Q: What does HSE06 give for near-interfacial H_i defect in an a-HfO2/a-InGaZnO4 stack (amorphous HfO2 layer, 5.2 Å away from interface 1, bonded to 1 oxygen when the charge is +1 and to 2 hafnium when it is -1) (remark: one site in one model)?
A: The net spin magnetic moment in charge state -1 is 0.00 μ_B, the shortest interatomic distance from the H atom to a bonded neighbour, Hf, charge state -1 is 1.951 Å and the atomic charge of H in the intrinsic atomic orbital basis, charge state -1 is -0.28 e.